crystal  space group  system  method  result
Mg$_{2}$CdSe$_{3}$  Cc, no. 9  temperature: 300, mass of: Cd, mass: 24.3  Boltzmann equation in r²SCAN+rVV10, with Cd's mass set to 24.3  four-phonon scattering fraction for heat-carrying modes at 300 K from the Boltzmann transport equation with r2SCAN and an altered atomic mass for one element 19.9 %; mean free path above which phonons carry half of the heat at 300 K (Boltzmann transport equation, r²SCAN, altered mass for one element) 101.6 nm; a-axis lattice thermal conductivity κ$_{lat}$ at 300 K with mass substitution on one element (r2SCAN, phonon BTE) 12.64 W/mK; b-axis lattice thermal conductivity at 300 K (BTE, r2SCAN) with the atomic mass of one element changed 12.43 W/mK; r²SCAN Boltzmann transport lattice thermal conductivity κ$_{lat}$ along c at 300 K with an artificial mass for one element 12.41 W/mK
BaCa$_{2}$MgSi$_{2}$O$_{8}$  P-3, no. 147  temperature: 300, mass of: Ba, mass: 40.1  Boltzmann equation in r²SCAN, with Ba's mass set to 40.1  four-phonon scattering fraction for heat-carrying modes at 300 K from the Boltzmann transport equation with r2SCAN and an altered atomic mass for one element 14.1 %; mean free path above which phonons carry half of the heat at 300 K (Boltzmann transport equation, r²SCAN, altered mass for one element) 17.0 nm; a-axis lattice thermal conductivity κ$_{lat}$ at 300 K with mass substitution on one element (r2SCAN, phonon BTE) 4.09 W/mK; b-axis lattice thermal conductivity at 300 K (BTE, r2SCAN) with the atomic mass of one element changed 4.09 W/mK
ordered GeSe$_{0.875}$S$_{0.125}$  P-1, no. 2  temperature: 300, mass of: S, mass: 79.0  Boltzmann equation in r²SCAN+rVV10, with S's mass set to 79  four-phonon scattering fraction for heat-carrying modes at 300 K from the Boltzmann transport equation with r2SCAN and an altered atomic mass for one element 10.0 %; mean free path above which phonons carry half of the heat at 300 K (Boltzmann transport equation, r²SCAN, altered mass for one element) 28.2 nm; a-axis lattice thermal conductivity κ$_{lat}$ at 300 K with mass substitution on one element (r2SCAN, phonon BTE) 6.61 W/mK; b-axis lattice thermal conductivity at 300 K (BTE, r2SCAN) with the atomic mass of one element changed 6.49 W/mK; r²SCAN Boltzmann transport lattice thermal conductivity κ$_{lat}$ along c at 300 K with an artificial mass for one element 2.11 W/mK
Mg$_{2}$ZnTe$_{3}$  Cc, no. 9  temperature: 300, grain: 50, mass of: Mg, mass: 65.4  Boltzmann equation in r²SCAN, with Mg's mass set to 65.4  four-phonon scattering fraction for heat-carrying modes at 300 K from the Boltzmann transport equation with r2SCAN and an altered atomic mass for one element 18.1 %; mean free path above which phonons carry half of the heat at 300 K (Boltzmann transport equation, r²SCAN, altered mass for one element) 257.4 nm; a-axis lattice thermal conductivity κ$_{lat}$ at 300 K with mass substitution on one element (r2SCAN, phonon BTE) 10.50 W/mK; b-axis lattice thermal conductivity at 300 K (BTE, r2SCAN) with the atomic mass of one element changed 9.62 W/mK; r²SCAN Boltzmann transport lattice thermal conductivity κ$_{lat}$ along c at 300 K with an artificial mass for one element 10.36 W/mK; average lattice thermal conductivity at 300 K for a grain size of 50 nm (BTE, r2SCAN, atomic mass of one element modified) 2.97 W/mK
MgZn$_{2}$Te$_{3}$  Cc, no. 9  temperature: 300, mass of: Mg, mass: 65.4  Boltzmann equation in r²SCAN, with Mg's mass set to 65.4  four-phonon scattering fraction for heat-carrying modes at 300 K from the Boltzmann transport equation with r2SCAN and an altered atomic mass for one element 17.0 %; mean free path above which phonons carry half of the heat at 300 K (Boltzmann transport equation, r²SCAN, altered mass for one element) 271.1 nm; a-axis lattice thermal conductivity κ$_{lat}$ at 300 K with mass substitution on one element (r2SCAN, phonon BTE) 11.17 W/mK; b-axis lattice thermal conductivity at 300 K (BTE, r2SCAN) with the atomic mass of one element changed 10.38 W/mK; r²SCAN Boltzmann transport lattice thermal conductivity κ$_{lat}$ along c at 300 K with an artificial mass for one element 10.95 W/mK
ordered GaSb$_{0.125}$As$_{0.875}$  F-43m, no. 216  temperature: 300, mass of: Sb, mass: 209.0  Boltzmann equation in r²SCAN, with Sb's mass set to 209  four-phonon scattering fraction for heat-carrying modes at 300 K from the Boltzmann transport equation with r2SCAN and an altered atomic mass for one element 8.5 %; mean free path above which phonons carry half of the heat at 300 K (Boltzmann transport equation, r²SCAN, altered mass for one element) 153.7 nm; a-axis lattice thermal conductivity κ$_{lat}$ at 300 K with mass substitution on one element (r2SCAN, phonon BTE) 21.77 W/mK; b-axis lattice thermal conductivity at 300 K (BTE, r2SCAN) with the atomic mass of one element changed 21.77 W/mK; r²SCAN Boltzmann transport lattice thermal conductivity κ$_{lat}$ along c at 300 K with an artificial mass for one element 21.77 W/mK
Zn3SeS2  Cc  temperature: 300, mass of: Se, mass: 32.1  Boltzmann equation in r²SCAN, with Se's mass set to 32.1  four-phonon scattering fraction for heat-carrying modes at 300 K from the Boltzmann transport equation with r2SCAN and an altered atomic mass for one element 21.3 %; mean free path above which phonons carry half of the heat at 300 K (Boltzmann transport equation, r²SCAN, altered mass for one element) 298.7 nm; a-axis lattice thermal conductivity κ$_{lat}$ at 300 K with mass substitution on one element (r2SCAN, phonon BTE) 29.74 W/mK; b-axis lattice thermal conductivity at 300 K (BTE, r2SCAN) with the atomic mass of one element changed 27.29 W/mK; r²SCAN Boltzmann transport lattice thermal conductivity κ$_{lat}$ along c at 300 K with an artificial mass for one element 29.01 W/mK
digold trioxide  Fdd2, no. 43  temperature: 300, mass of: O, mass: 197.0  Boltzmann equation in r²SCAN, with O's mass set to 197  four-phonon scattering fraction for heat-carrying modes at 300 K from the Boltzmann transport equation with r2SCAN and an altered atomic mass for one element 3.7 %; mean free path above which phonons carry half of the heat at 300 K (Boltzmann transport equation, r²SCAN, altered mass for one element) 108.4 nm; a-axis lattice thermal conductivity κ$_{lat}$ at 300 K with mass substitution on one element (r2SCAN, phonon BTE) 10.89 W/mK; b-axis lattice thermal conductivity at 300 K (BTE, r2SCAN) with the atomic mass of one element changed 10.26 W/mK; r²SCAN Boltzmann transport lattice thermal conductivity κ$_{lat}$ along c at 300 K with an artificial mass for one element 6.00 W/mK
zinc-blende MgSe  F-43m  temperature: 300, mass of: Mg, mass: 112.4  Boltzmann equation in r²SCAN+rVV10, with Mg's mass set to 112.4  four-phonon scattering fraction for heat-carrying modes at 300 K from the Boltzmann transport equation with r2SCAN and an altered atomic mass for one element 13.0 %; mean free path above which phonons carry half of the heat at 300 K (Boltzmann transport equation, r²SCAN, altered mass for one element) 100.2 nm; a-axis lattice thermal conductivity κ$_{lat}$ at 300 K with mass substitution on one element (r2SCAN, phonon BTE) 13.80 W/mK; b-axis lattice thermal conductivity at 300 K (BTE, r2SCAN) with the atomic mass of one element changed 13.80 W/mK; r²SCAN Boltzmann transport lattice thermal conductivity κ$_{lat}$ along c at 300 K with an artificial mass for one element 13.80 W/mK
SiTeS  P21/c  temperature: 300, mass of: Si, mass: 127.6  Boltzmann equation in r²SCAN+rVV10, with Si's mass set to 127.6  four-phonon scattering fraction for heat-carrying modes at 300 K from the Boltzmann transport equation with r2SCAN and an altered atomic mass for one element 13.2 %; mean free path above which phonons carry half of the heat at 300 K (Boltzmann transport equation, r²SCAN, altered mass for one element) 25.0 nm; a-axis lattice thermal conductivity κ$_{lat}$ at 300 K with mass substitution on one element (r2SCAN, phonon BTE) 0.88 W/mK; b-axis lattice thermal conductivity at 300 K (BTE, r2SCAN) with the atomic mass of one element changed 1.44 W/mK; r²SCAN Boltzmann transport lattice thermal conductivity κ$_{lat}$ along c at 300 K with an artificial mass for one element 2.67 W/mK
CdSiN2  Pna21  temperature: 300, mass of: Cd, mass: 24.3  Boltzmann equation in r²SCAN+rVV10, with Cd's mass set to 24.3  four-phonon scattering fraction for heat-carrying modes at 300 K from the Boltzmann transport equation with r2SCAN and an altered atomic mass for one element 2.8 %; mean free path above which phonons carry half of the heat at 300 K (Boltzmann transport equation, r²SCAN, altered mass for one element) 218.3 nm; a-axis lattice thermal conductivity κ$_{lat}$ at 300 K with mass substitution on one element (r2SCAN, phonon BTE) 37.19 W/mK; b-axis lattice thermal conductivity at 300 K (BTE, r2SCAN) with the atomic mass of one element changed 44.59 W/mK; r²SCAN Boltzmann transport lattice thermal conductivity κ$_{lat}$ along c at 300 K with an artificial mass for one element 43.35 W/mK
HgCd$_{2}$S$_{3}$  Cc, no. 9  temperature: 300, mass of: Hg, mass: 112.4  Boltzmann equation in r²SCAN, with Hg's mass set to 112.4  four-phonon scattering fraction for heat-carrying modes at 300 K from the Boltzmann transport equation with r2SCAN and an altered atomic mass for one element 41.5 %; mean free path above which phonons carry half of the heat at 300 K (Boltzmann transport equation, r²SCAN, altered mass for one element) 27.0 nm; a-axis lattice thermal conductivity κ$_{lat}$ at 300 K with mass substitution on one element (r2SCAN, phonon BTE) 1.97 W/mK; b-axis lattice thermal conductivity at 300 K (BTE, r2SCAN) with the atomic mass of one element changed 1.87 W/mK; r²SCAN Boltzmann transport lattice thermal conductivity κ$_{lat}$ along c at 300 K with an artificial mass for one element 1.99 W/mK
Mg2CdTe3  Cc  temperature: 300, mass of: Mg, mass: 112.4  Boltzmann equation in r²SCAN, with Mg's mass set to 112.4  four-phonon scattering fraction for heat-carrying modes at 300 K from the Boltzmann transport equation with r2SCAN and an altered atomic mass for one element 20.9 %; mean free path above which phonons carry half of the heat at 300 K (Boltzmann transport equation, r²SCAN, altered mass for one element) 154.7 nm; a-axis lattice thermal conductivity κ$_{lat}$ at 300 K with mass substitution on one element (r2SCAN, phonon BTE) 6.21 W/mK; b-axis lattice thermal conductivity at 300 K (BTE, r2SCAN) with the atomic mass of one element changed 6.09 W/mK; r²SCAN Boltzmann transport lattice thermal conductivity κ$_{lat}$ along c at 300 K with an artificial mass for one element 6.37 W/mK
ordered In$_{0.125}$Al$_{0.875}$Sb  F-43m, no. 216  temperature: 300, mass of: Sb, mass: 74.9  Boltzmann equation in r²SCAN+rVV10, with Sb's mass set to 74.9  four-phonon scattering fraction for heat-carrying modes at 300 K from the Boltzmann transport equation with r2SCAN and an altered atomic mass for one element 17.0 %; mean free path above which phonons carry half of the heat at 300 K (Boltzmann transport equation, r²SCAN, altered mass for one element) 242.0 nm; a-axis lattice thermal conductivity κ$_{lat}$ at 300 K with mass substitution on one element (r2SCAN, phonon BTE) 27.78 W/mK; b-axis lattice thermal conductivity at 300 K (BTE, r2SCAN) with the atomic mass of one element changed 27.78 W/mK; r²SCAN Boltzmann transport lattice thermal conductivity κ$_{lat}$ along c at 300 K with an artificial mass for one element 27.78 W/mK